Calculated properties

Crystal	Space group	Case	Theory	Nuclear quadrupole coupling constant (NQCC) of gallium-69 [MHz]	Local spin population from Voronoi analysis [electrons]
wurtzite GaN	P63mc	Sc on Ga's site next to a vacancy of Ga, charge -1, spin 1, about Cs symmetry, nucleus: Ga with 4 N at 1.88 to 1.97 Å, 3.85 Å from the atom with the most spin	DD-PBE0 on HSE06 geometries	-24.2	-0.002